hafnium digermanide(101) slab in P4/nmm, no. 129
functional: r2SCAN
surface energy: 0.97 J m-2

intermetallic Fe₁₅Al₃₂ in P4/mmm, no. 123
functional: r2SCAN
compression modulus: 110 GPa

AuGe₆P₆(201̄) slab in C2/m, no. 12
functional: r2SCAN
ionisation energy: 5.75 eV

ordered CdSn₀.₅Ge₀.₅N₂ in I4̄2m, no. 121
functional: r2SCAN+rVV10
compression modulus: 152 GPa

ditungsten pentoxide in C2/c, no. 15
functional: r2SCAN+U
magnetization M: 0.00 μB per atom

calcium cadmium hafnium sulfide CaCdHfS₄ in P4₁22, no. 91, (110) facet
functional: r2SCAN
surface energy: 0.51 J m-2

Y2AgSe in Cmcm
functional: r2SCAN
crystal elongation from the Wulff construction: 1.01
Wulff shape flatness: 1.37
Wulff area fraction of the main facet family: 55 %
weighted surface energy of the Wulff shape: 0.74 J m-2
formation energy at a particle size of 5 nm: -1.019 eV atom⁻¹
sphericity of the Wulff shape: 0.84

SnGe2S3 in P21/m
functional: HSE06
calculated min. direct gap: 1.07 eV
bandgap calculated with spin–orbit coupling (SOC): 0.69 eV

ThHfO4 in I41/a, (101) surface
functional: r2SCAN+rVV10
surface energy: 1.50 J m-2

nickel(II) chromate in Cmcm, no. 63
functional: r2SCAN+U+rVV10
D_calc: 4.26 g/cm^3
decomposition energy (negative if stable): -84 meV atom⁻¹

PbO in Ibam, ion: O, by: vacancy, directions: 1
functional: a search for hops corrected in HSE06 (with a learned potential, which alone relaxed some or all structures)
remark: here with no correction for the supercell's size
E_m(V_O) along the lowest-barrier path (HSE06): 0.16 eV

PtSc₂₄Te₁₂S₂₃ in Pmm2, no. 25
functional: HSEsol
volume per atom: 24.1 Å^3/atom

MgInAlSiO₆(111̄) slab in P2₁, no. 4
functional: r2SCAN
surface energy: 1.31 J m-2

Sn(SO4)F2 in P21/c
functional: r2SCAN+rVV10
ΔE_f: -1.84 eV atom⁻¹

ordered TiCuGe₀.₅Si₀.₅ in P4/nmm, no. 129
functional: r2SCAN
shear modulus G: 88 GPa
Young's modulus: 222 GPa

manganese tantalum oxide Mn₅Ta₄O₁₅ in P3c1, no. 158
functional: HSE06
calculated min. direct gap: 3.86 eV
D_calc: 7.52 g/cm^3
decomposition energy (negative if stable): 20 meV atom⁻¹

titanium niobium gold boride Ti₂NbAu₂B₄ in P2₁/m, no. 11
functional: r2SCAN
magnetization M: 0.00 μB per atom

GdBiV₅O₁₄(PO₄) in P1, no. 1
functional: r2SCAN
remark: the magnetic order is undecided
maximum local magnetic moment: 6.90 Bohr magnetons
saturation magnetization: 0.21 T
min(E_non-FM) − E_FM: 0.0 meV per magnetic atom

strontium zinc aluminum fluoride SrZnAlF₇ in C2/c, no. 15
functional: r2SCAN
volume per atom: 11.5 Å^3/atom

barium beryllium oxide Ba₃BeO₄ in R3̄c, no. 167
functional: r2SCAN
volume per atom: 17.6 Å^3/atom

scandium orthoaluminate in P6₃/mmc, no. 194
functional: r2SCAN
compression modulus: 211 GPa
experiment: ScAlO3 (orthorhombic perovskite, Pnma): bulk modulus = 218 GPa (298 K)

Mg2SeS in P4/mmm
functional: HSE06
calculated min. direct gap: 3.21 eV
bandgap calculated with spin–orbit coupling (SOC): 3.00 eV

cadmium aluminum tin arsenide CdAl₂SnAs₄ in I4̄, no. 82
functional: DD-r2SCANH with spin-orbit coupling
calculated energy band gap: 1.15 eV

lanthanum scandium germanide LaScGe in P6̄2m, no. 189
functional: r2SCAN
maximum local magnetic moment: 0.65 Bohr magnetons
saturation magnetization: 0.30 T
absolute spin polarisation at the Fermi level: 90 %
min(E_non-FM) − E_FM: 14 meV per magnetic atom